First-principles data

With r2SCAN+rVV10, we obtain for a slab model of the tetragonal Hf0.5Zr0.5O2 (112) surface (P42/nmc, free-standing, 8 cation layers) (indexed on a 3.6 × 3.6 × 5.2 Å cell, Hf and Zr in alternate planes, with 3 HF taken up on each face per 37 Å² cell) (remark: not checked against measurements; it may have no barrier to the lower form; only metastable) an E_surf (mean of both faces, relative to the crystal and free HF at 0 K) of -0.92 J/m², a formation energy relative to monoclinic P21/c bulk and gas-phase HF at 0 K of -169.1 meV per cation and an energy relative to the most stable structure found for this film of 68 meV per cation.
Calculations on a Pbcn HfO2 (010) slab in vacuum (2 cation layers) (indexed on a 4.9 × 5.7 × 5.2 Å cell, bare) with LDA on r2SCAN+rVV10 geometries (remark: not checked against measurements) yield an E_surf (mean of both faces) of 1.57 J/m², an E_rel (reference: bulk monoclinic P21/c) of 1430.7 meV per cation, a bulk energy difference ΔE, parent phase minus monoclinic (P21/c) phase of 184.9 meV per cation and a magnitude of the vacuum potential step across the slab of 0.00 eV.
Calculations on a substrate-free ZrO2 film 5 cation layers thick, cut parallel to the (111) plane of the monoclinic P21/c crystal (with 2 H2O taken up on each face per 49 Å² cell) with PBEsol on r2SCAN+rVV10 geometries (remark: the same calculation in r2SCAN+rVV10 missed its lab check) yield an E_surf (mean of both faces, relative to the crystal and free H2O at 0 K) of 0.28 J/m² and a ΔE per adsorbed H2O with respect to the clean film (negative when adsorption is favored) of -1.543 eV.
With DFT-PBEsol, we obtain for the (12 5 5) facet of cubic Mo [Im-3m] (unreconstructed, vicinal to (211)) (remark: not checked against measurements) an E_surf of 3.38 J/m².
Calculations on a free-standing slab model of the anatase (I41/amd) TiO2 (110) surface containing 12 cation layers (bare) with LDA on r2SCAN+rVV10 geometries (remark: not checked against measurements) yield an E_surf (mean of both faces) of 1.42 J/m² and a magnitude of the vacuum potential step across the slab of 0.01 eV.
With rev-vdW-DF2, we obtain for hexagonal TaSi2(10-11) [P6422] (outer planes as cut: TaSi/Si/Si/Si at depths of 0.0/0.5/1.1/1.2 Å) (remark: not checked against measurements) an E_surf (at mid-range chemical potentials) of 2.44 J/m², an E_surf (Si-poor limit) of 2.50 J/m² and an E_surf (Si-rich limit) of 2.38 J/m².
With one-shot HSE06 on r2SCAN+rVV10 orbitals and geometries, we obtain for an unsupported (100) thin film of β-phase (C2/m) Ga2O3 with a thickness of 8 cation layers (indexed on a 12.2 × 3.0 × 5.8 Å cell, bare) (remark: not checked against measurements) an E_surf (mean of both faces) of 0.54 J/m² and an energy relative to the bulk β (C2/m) phase of 74.3 meV per cation.
Calculations on cubic AlNi(401) [Pm-3m] (unreconstructed, vicinal to Al-ended (100), second lowest-energy edge termination in PBEsol at midway chemical potentials, whose least coordinated atom is Al with 6 neighbours, with 0.5 more Al atoms per period than the crystal and its terraces would have) with r2SCAN+rVV10 on rescaled PBEsol geometries (remark: not checked against measurements; may include a rearrangement that the flat terrace's cell can't make) yield an E_surf (chemical potentials midway between the pure elements' limits) of 2.56 J/m².